Formula, Space group, System, Functional, Result, experimental value
TiGeSi2O8, "Immm, no. 71", "F incorporated on the O sublattice (F_O) (next to 2 Si and 1 Ti), 1 out of 24", r²SCAN, "cell parameter a 5.651 Å; b-axis length 6.055 Å; lattice constant c 6.249 Å; ⟨d_NN⟩ (dopant site, 3-fold coordination) 2.029 Å; relative change in mean atomic volume 0.775 %", -
CuInTe2, I-42d, -, GGA-PBEsol, cell parameter a 6.187 Å; lattice constant c 12.40 Å; ρ 6.067 g/cc; mean NN distance 2.623 Å; minimum distance between any two atoms 2.559 Å, "a = 6.195, c = 12.418 Å (chalcopyrite), density 6.1 g/cm³ (chalcopyrite)"
WMoS2Te2, "P-6m2, no. 187", biaxially strained by -1.6% in the ordered crystal's own (0001) plane, rVV10, cell parameter a 3.344 Å; lattice constant c 13.44 Å, -
YSc4N5, "R-3m, no. 166", "O incorporated on the N sublattice (O_N) (site 1 of 3), 1 out of 15", GGA-PBEsol, "cell parameter a 3.213 Å; lattice constant c 39.39 Å; ⟨d_NN⟩ (dopant site, 6-fold coordination) 2.339 Å; relative change in mean atomic volume -0.318 %", -
ordered W0.75Mo0.25Se2, "Pmm2, no. 25", -, PBE+D3(BJ), cell parameter a 3.277 Å; b-axis length 12.76 Å; lattice constant c 5.677 Å, -
ordered PtSe0.25S1.75, -, two-dimensional crystal, GGA-PBE, cell parameter a 7.186 Å; separation of the outermost nuclei along the surface normal 2.659 Å, -
FeSe, -, "(10-10) film, about 10 Å thick", GGA-PBEsol, cell parameter a 3.733 Å; b-axis length 4.908 Å; mean NN distance 2.444 Å; separation of the outermost nuclei along the surface normal 8.620 Å, -
TiAl3O6, R3, -, GGA-PBEsol, cell parameter a 4.874 Å; lattice constant c 13.22 Å; ρ 4.117 g/cc; mean NN distance 1.880 Å; average nearest-neighbor distance around Al (CN = 6) 1.928 Å, -